Simulation summary

RbAsO3 in Pm-3m
functional: PBEsol
lattice parameter a: 3.878 angstrom
crystal density: 5.934 g cm⁻³
mean nearest-neighbour (NN) spacing: 2.100 angstrom
mean As–neighbor distance (6 nearest neighbors): 1.939 angstrom

W3Ge2Si4 in Fmm2
functional: PBEsol
lattice parameter a: 4.584 angstrom
cell parameter along the b axis: 13.75 angstrom
c-axis lattice parameter: 7.948 angstrom
crystal density: 10.73 g cm⁻³
mean nearest-neighbour (NN) spacing: 2.607 angstrom
shortest interatomic distance: 2.594 angstrom

iron (Fe) in Fm-3m
functional: PBEsol
remark: doubtful
lattice parameter a: 3.421 angstrom
crystal density: 9.261 g cm⁻³
mean nearest-neighbour (NN) spacing: 2.419 angstrom
shortest interatomic distance: 2.419 angstrom
expt.: a = 3.59 Å (γ, fcc); Fe (alpha, Im-3m): density = 7.874 g/cm³

ScCu2InO4 in P-3m1
functional: PBEsol
lattice parameter a: 3.256 angstrom
c-axis lattice parameter: 11.44 angstrom

ordered Ge0.5Si0.5C in P-6m2
functional: rVV10
lattice parameter a: 3.182 angstrom
c-axis lattice parameter: 7.176 angstrom
crystal density: 3.293 g cm⁻³
mean nearest-neighbour (NN) spacing: 1.837 angstrom
mean Ge–neighbor distance (3 nearest neighbors): 1.837 angstrom

Ba2LaNbO6 in C2/m
functional: PBEsol
lattice parameter a: 10.46 angstrom
cell parameter along the b axis: 6.048 angstrom
c-axis lattice parameter: 6.141 angstrom
angle β between the conventional lattice vectors a and c: 125.1 deg

ordered Hf0.5Zr0.5C in P4/nmm
functional: PBEsol
lattice parameter a: 3.280 angstrom
c-axis lattice parameter: 9.276 angstrom

NiCuAl2 in P4/mmm
functional: PBE
lattice parameter a: 2.923 angstrom
c-axis lattice parameter: 5.938 angstrom